First-principles data

| formula | symmetry | system | functional | relaxed ΔW_sep per H atom (bulk-to-surface E_seg, negative if embrittling) [eV] | relative change in relaxed work of separation with respect to the pure crystal [%] |
|---|---|---|---|---|---|
| Al | No. 225 | decohesion at a (111) layer of interstitial hydrogen atoms, H areal density 3.63 nm⁻², i.e. 1 per 4 in-plane primitive cells, uncharged cell, interlayer spacing 2.30 Å at the cut | RPBE on rescaled r2SCAN geometries | -0.55 | -20.4 |